DFT results

Within RPBE, the symmetric Σ57 (774) tilt boundary about [1-10] in bcc-Mo (remark: not checked against measurements) is found to have a separation work of 3.75 J m-2.